## the gas-phase protolysis Nb(OH)3F2 + H2O → Nb(OH)4F + HF
r²SCAN-D4//ωB97X-D3(BJ) results
remark: the same calculation in ωB97M-V missed its lab check on transition metals' reaction enthalpies
H(products) − H(reactants) at 298 K: 40.5 kJ/mol

## the gas-phase ligand exchange TiH2CpCl + SiH4 → TiH3Cp + SiH3Cl
ωB97M-V//ωB97X-D3(BJ) results
remark: not checked against measurements
H(products) − H(reactants) at 298 K: 125.4 kJ/mol
molar Gibbs energy change on reaction at 100 °C and a pressure of 1 bar: 116.6 kJ/mol
molar Gibbs energy change on reaction at 200 °C and a pressure of 1 bar: 114.1 kJ/mol
molar Gibbs energy change on reaction at 300 °C and a pressure of 1 bar: 111.4 kJ/mol
molar Gibbs energy change on reaction at 400 °C and a pressure of 1 bar: 108.7 kJ/mol

## gas-phase ligand exchange between IrH₃F₃ and SiH₄ to form IrH₄F₂ and SiH₃F
r²SCAN-D4//ωB97X-D3(BJ) results
remark: not checked against measurements; a species has a lower, rearranged form; strong spin-orbit coupling is left out; a species is a high-lying quartet, not what would really form
H(products) − H(reactants) at 298 K: -113.2 kJ/mol

## homogeneous gas-phase protolytic reaction between In(CH₃)F₂ and HF producing InF₃ and CH₄
r²SCAN-D4//ωB97X-D3(BJ) results
H(products) − H(reactants) at 298 K: -37.2 kJ/mol

## gas-phase reaction between WCl₅ and GeH₂ yielding the insertion product W(GeH₂Cl)Cl₄
CCSD(T)//ωB97X-D3(BJ) results
remark: the same calculation in ωB97M-V missed its lab check on transition metals' reaction enthalpies; strong spin-orbit coupling is left out; the bond is only partly broken in the product
H(products) − H(reactants) at 298 K: -193.6 kJ/mol

## the gas-phase protolysis Ti(NH2)3Cl + NH3 → Ti(NH2)4 + HCl
PBE0-D3(BJ)//ωB97X-D3(BJ) results
remark: the same calculation in ωB97M-V missed its lab check on transition metals' reaction enthalpies
H(products) − H(reactants) at 298 K: 104.3 kJ/mol

## gas-phase ligand exchange between WH₂F₄ and AlH₃ to form WH₃F₃ and AlH₂F
ωB97M-V//ωB97X-D3(BJ) results
remark: not checked against measurements
H(products) − H(reactants) at 298 K: -106.5 kJ/mol
molar Gibbs energy change on reaction at 100 °C and a pressure of 1 bar: -116.9 kJ/mol
molar Gibbs energy change on reaction at 200 °C and a pressure of 1 bar: -119.7 kJ/mol
molar Gibbs energy change on reaction at 300 °C and a pressure of 1 bar: -122.4 kJ/mol
molar Gibbs energy change on reaction at 400 °C and a pressure of 1 bar: -125.2 kJ/mol

## the gas-phase protolysis AlCl3 + HBr → AlBrCl2 + HCl
PBE0-D3(BJ)//ωB97X-D3(BJ) results
H(products) − H(reactants) at 298 K: -0.1 kJ/mol

## the gas-phase ligand exchange SnCl4 + Ga(CH3)3 → Sn(CH3)Cl3 + Ga(CH3)2Cl
ωB97M-V//ωB97X-D3(BJ) results
remark: not checked against measurements
H(products) − H(reactants) at 298 K: -83.1 kJ/mol
molar Gibbs energy change on reaction at 100 °C and a pressure of 1 bar: -89.3 kJ/mol
molar Gibbs energy change on reaction at 200 °C and a pressure of 1 bar: -91.1 kJ/mol
molar Gibbs energy change on reaction at 300 °C and a pressure of 1 bar: -92.8 kJ/mol
molar Gibbs energy change on reaction at 400 °C and a pressure of 1 bar: -94.6 kJ/mol

## gas-phase abstraction Ru(MeCp)2 + OH → Ru(cyclo[C(CH2)CHCHCHCH])(MeCp) + H2O
PW6B95-D3(BJ)//ωB97X-D3(BJ) results
remark: the same calculation in ωB97M-V missed its lab check on transition metals' reaction enthalpies
H(products) − H(reactants) at 298 K: -104.6 kJ/mol

## gas-phase insertion TaH3Cp2 + SiF2 → TaH2(SiHF2)Cp2
PBE0-D3(BJ)//ωB97X-D3(BJ) results
remark: the same calculation in ωB97M-V missed its lab check on transition metals' reaction enthalpies
H(products) − H(reactants) at 298 K: -216.7 kJ/mol

## homogeneous gas-phase protolytic reaction between TaCl₄F and HF producing TaCl₃F₂ and HCl
CCSD(T)//ωB97X-D3(BJ) results
remark: the same calculation in ωB97M-V missed its lab check on transition metals' reaction enthalpies
H(products) − H(reactants) at 298 K: -33.5 kJ/mol

## gas-phase ligand exchange MnCp2 + AlCl3 → MnCpCl + AlCpCl2
PW6B95-D3(BJ)//ωB97X-D3(BJ) results
remark: not checked against measurements; a ground state's spin is unsure
H(products) − H(reactants) at 298 K: -6.9 kJ/mol

## gas-phase ligand exchange AlH(CH3)2 + Al(N(CH3)2)3 → Al(N(CH3)2)(CH3)2 + AlH(N(CH3)2)2
PW6B95-D3(BJ)//ωB97X-D3(BJ) results
remark: not checked against measurements
H(products) − H(reactants) at 298 K: -19.6 kJ/mol

## gas-phase ligand exchange between SiBr₃CH₃ and Al(CH₃)₃ to form SiBr₂(CH₃)₂ and Al(CH₃)₂Br
CCSD(T)//ωB97X-D3(BJ) results
remark: not checked against measurements
H(products) − H(reactants) at 298 K: -97.4 kJ/mol

## the gas-phase protolysis Ta(CH3)2(NH2)Cl2 + NH3 → Ta(CH3)(NH2)2Cl2 + CH4
r²SCAN-D4//ωB97X-D3(BJ) results
remark: the same calculation in ωB97M-V missed its lab check on transition metals' reaction enthalpies
H(products) − H(reactants) at 298 K: -107.9 kJ/mol

## gas-phase ligand exchange Pt(acac)2 + SiH(CH3)3 → PtH(acac) + Si(CH3)3(OC(CH3)(CHC(CH3)(O))), acac: acetylacetonate
ωB97M-V//ωB97X-D3(BJ) results
remark: not checked against measurements
H(products) − H(reactants) at 298 K: 101.5 kJ/mol
molar Gibbs energy change on reaction at 100 °C and a pressure of 1 bar: 73.6 kJ/mol
molar Gibbs energy change on reaction at 200 °C and a pressure of 1 bar: 66.8 kJ/mol
molar Gibbs energy change on reaction at 300 °C and a pressure of 1 bar: 60.0 kJ/mol
molar Gibbs energy change on reaction at 400 °C and a pressure of 1 bar: 53.3 kJ/mol

## gas-phase ligand exchange between TiHI₃ and AlH₃ to form TiH₂I₂ and AlH₂I
r²SCAN-D4//ωB97X-D3(BJ) results
remark: not checked against measurements
H(products) − H(reactants) at 298 K: 46.8 kJ/mol

## gas-phase protolysis Ru(CH3)Cp(CO)2 + CH3OH → Ru(CH3O)(CH3)(CO)2 + CpH
ωB97M-V//ωB97X-D3(BJ) results
remark: this method missed its lab check on transition metals' reaction enthalpies
H(products) − H(reactants) at 298 K: 185.2 kJ/mol
molar Gibbs energy change on reaction at 100 °C and a pressure of 1 bar: 175.1 kJ/mol
molar Gibbs energy change on reaction at 200 °C and a pressure of 1 bar: 172.6 kJ/mol
molar Gibbs energy change on reaction at 300 °C and a pressure of 1 bar: 170.1 kJ/mol
molar Gibbs energy change on reaction at 400 °C and a pressure of 1 bar: 167.7 kJ/mol

## the gas-phase ligand exchange Mo(CH2CHCH2)Cp(CO)2 + GeH4 → MoHCp(CO)2 + GeH3CH2CHCH2
PBE0-D3(BJ)//ωB97X-D3(BJ) results
remark: not checked against measurements
H(products) − H(reactants) at 298 K: 164.1 kJ/mol

## gas-phase ligand exchange Cu(iPr-amd) + SiH2Cl2 → CuH + SiHCl2N(C(CH3)(NCH(CH3)2))(CH(CH3)2), iPr-amd: N,N'-diisopropylacetamidinate
r²SCAN-D4//ωB97X-D3(BJ) results
remark: not checked against measurements
H(products) − H(reactants) at 298 K: -25.3 kJ/mol

## vapor-phase conversion of Pt(CH₃)₂(CO) into PtH(GeH₃)(CH₃)₂(CO) via GeH₄ oxidative addition
PW6B95-D3(BJ)//ωB97X-D3(BJ) results
remark: the same calculation in ωB97M-V missed its lab check on transition metals' reaction enthalpies; a species has a lower, rearranged form; the bond is only partly broken in the product
H(products) − H(reactants) at 298 K: -66.3 kJ/mol

## gas-phase abstraction Ir(EtCp)(CO)2 + Cl → Ir(cyclo[C(CHCH3)CHCHCHCH])(CO)2 + HCl
PBE0-D3(BJ)//ωB97X-D3(BJ) results
remark: the same calculation in ωB97M-V missed its lab check on transition metals' reaction enthalpies
H(products) − H(reactants) at 298 K: -69.5 kJ/mol

## homogeneous gas-phase protolytic reaction between NbF₅ and HBr producing NbBrF₄ and HF
r²SCAN-D4//ωB97X-D3(BJ) results
remark: the same calculation in ωB97M-V missed its lab check on transition metals' reaction enthalpies
H(products) − H(reactants) at 298 K: 32.8 kJ/mol